Computed values

## SrAs2O6 (P63/mcm), holes
r²SCAN + SOC results
remark: The holes are so heavy that they may hop rather than move in bands, which the calculation assumes
(S²σ/τ)_max at T = 300 K: 23 ×10¹⁰ W/(m K² s)
(S²σ/τ)_max at T = 600 K: 30 ×10¹⁰ W/(m K² s)
(S²σ/τ)_max at T = 900 K: 30 ×10¹⁰ W/(m K² s)